DFT results

compound & system & method & remark & result \\
\hline
clean (100)-oriented TiN surface & reaction MoO2Cl2 → MoO2Cl2* (between the inhibitors) at a full inhibitor layer of pivalic acid (bound by tBuCOOH → C5H9O2* + ½ H2; 3.9 per nm²), less one molecule per cell,, 1.78 nm² surface unit cell & rev-vdW-DF2//r2SCAN+rVV10 & not checked against measurements; the top may be a constrained point on the way into the layer & transition-state energy (relative to the separated reactants) -0.04 eV \\
amorphous Si3N4 with 4.3 NH2 and 4.3 NH per nm² & reaction [CHO2]* + Hf(NMe2)4 → NMe2* + [CHO2]Hf(NMe2)3 (Hf(NMe2)4 = tetrakis(dimethylamido)hafnium) at a full inhibitor layer of HCOOH (bound by HCOOH + NH2* → CHO2* + NH3; 4.3 per nm²), 1.16 nm² cell & HSE06-D3(BJ)//r2SCAN+rVV10 & not checked against measurements; an unconfirmed saddle; its edge-sharing tetrahedra may be unusually reactive; one patch of a glass that a learned potential made; other bonds change too; the slab has a lower form & transition-state energy (relative to the separated reactants) -0.18 eV; activation barrier (from the adsorbed state) 0.84 eV \\
MgAl$_{2}$O$_{4}$ (amorphous) & reaction Mg-O + H2O → Mg-OH + H-O of one molecule with one Mg-O bond, one scissile bond of 2.27 Å picked for a low-energy TS, attacked Mg centre bearing 5 O, departing O bearing 2 Al and 2 Mg at 86°, 89° and 127° to the scissile bond & r2SCAN on r2SCAN+rVV10 geometries & barely checked against measurements; a learned potential made the glass; other bonds change too; probably about 0.2 eV too low, to judge by coupled cluster on molecules; the search is unsure in glasses with a metal & transition-state energy (relative to the free gas and the empty glass) -0.05 eV \\
bare (110) face of tungsten & reaction [C2H3O2]* + Mo(C6H6)2 → [C2H3O2]Mo(C6H6)* + C6H6 at a full inhibitor layer of acetic acid (bound by AcOH → C2H3O2* + ½ H2; 7.4 per nm²), less one molecule per cell,, 1.48 nm² surface unit cell & optB88-vdW//r2SCAN+rVV10 & not checked against measurements; a lower path may exist; a structure isn't fully relaxed; from a constrained structure, not a true saddle; the top may be a constrained point on the way into the layer; the true top may be higher & transition-state energy (relative to the separated reactants) 2.67 eV \\
methylated a-SiO$_{2}$ (SiOCH model) with 2.8 Si-CH$_{3}$ and 1.4 OH per nm² & reaction O-H* + IMe → O* and (IMe·H)* (IMe = 1,3-dimethylimidazol-2-ylidene), 1.45 nm² surface unit cell & ωB97M-V//r2SCAN+rVV10 with a CCSD(T) cluster correction & r2SCAN+rVV10 missed its lab check on barriers; one patch of a glass that a learned potential made; the slab may have a lower form & transition-state energy (relative to the separated reactants) -1.15 eV \\
bare (0001) face of ruthenium & reaction [C2H5O]* + HfCl4 → Cl* + [C2H5O]HfCl3* at a full inhibitor layer of ethanol (bound by EtOH → C2H5O* + ½ H2; 5.7 per nm²), less one molecule per cell,, 1.57 nm² surface unit cell & rev-vdW-DF2//r2SCAN+rVV10 & not checked against measurements; an unconfirmed saddle & transition-state energy (relative to the separated reactants) -2.42 eV \\
HfO$_{2}$ (amorphous) & reaction Hf-O + NH3 → Hf-NH2 + H-O of one molecule with one Hf-O bond, averaged over 3 representative bonds & rev-vdW-DF2 on r2SCAN+rVV10 geometries & barely checked against measurements; a learned potential made the glass; probably about 0.2 eV too low, to judge by coupled cluster on molecules; the search is unsure in glasses with a metal; at some sites the attacked bond doesn't fully break & transition-state energy (relative to the free gas and the empty glass) 2.62 eV \\
amorphous Al2O3 with 7.2 OH per nm² & reaction Mo(cht)(CO)3 → Mo(cht)(CO)2* + CO (Mo(cht)(CO)3 = tricarbonyl(cycloheptatriene)molybdenum) at a full inhibitor layer of bis(dimethylamino)dimethylsilane (bound by SiMe2(NMe2)2 + H* → SiC4H12N* + C2H7N; 1.8 per nm²), 1.11 nm² cell & optB88-vdW//r2SCAN+rVV10 & not checked against measurements; from a constrained structure, not a true saddle; one patch of a glass that a learned potential made; the constraint may raise the top; the slab has a lower form & transition-state energy (relative to the separated reactants) 1.60 eV; activation barrier (from the adsorbed state) 2.46 eV; shift of the transition-state energy by the inhibitor (inhibited less uninhibited surface, each at its best site) 1.45 eV \\
bare (110) face of molybdenum & reaction MoCl5 → MoCl4* + Cl* at a full inhibitor layer of benzenethiol (bound by PhSH → C6H5* + S* + ½ H2; 2.0 per nm²), less one molecule per cell,, 1.54 nm² surface unit cell & r2SCAN+rVV10 & not checked against measurements; from a constrained structure, not a true saddle & transition-state energy (relative to the separated reactants) -6.88 eV \\
bare Cu(111) & reaction HfCl4 → HfCl3* + Cl* at a full inhibitor layer of benzotriazole (bound by benzotriazole → C6H4N3* + ½ H2; 4.7 per nm²), less one molecule per cell,, 1.48 nm² cell & r2SCAN+rVV10 & not checked against measurements; the inhibitors move aside, over an unknown barrier & transition-state energy (relative to the separated reactants) -0.43 eV; activation barrier (from the adsorbed state) 1.17 eV; shift of the transition-state energy by the inhibitor (inhibited less uninhibited surface, each at its best site) 0.68 eV; reaction energy (from the separated reactants to the adsorbed products) -0.40 eV \\
OH-covered wurtzite CoO(0001) (5.7 bridging OH/nm²) as a model for the native oxide on Co & reaction O-H* + MoO2Cl2 → O-MoO2Cl* + HCl at a full inhibitor layer of acetic acid (bound by AcOH + OH* → C2H3O2* + H2O; 5.7 per nm²), less one molecule per cell,, 1.40 nm² surface unit cell & rev-vdW-DF2//r2SCAN+rVV10 & not checked against measurements; a higher saddle may lie on the way; this method nearly closes the oxide's gap & transition-state energy (relative to the separated reactants) -0.87 eV; activation barrier (from the adsorbed state) 0.75 eV; shift of the transition-state energy by the inhibitor (inhibited less uninhibited surface, each at its best site) 0.40 eV \\
amorphous C$_{96}$H$_{54}$ (a-C:H, [H] = 36 at.%) & reaction C=C + H2O → C(OH)-CH of one molecule with one C=C bond, averaged over 3 representative bonds & r2SCAN on r2SCAN+rVV10 geometries & barely checked against measurements; the glass is a bond-switching model; probably about 0.2 eV too low, to judge by coupled cluster on molecules & transition-state energy (relative to the free gas and the empty glass) 2.81 eV; activation barrier (from the molecule's lowest state beside the bond) 2.53 eV \\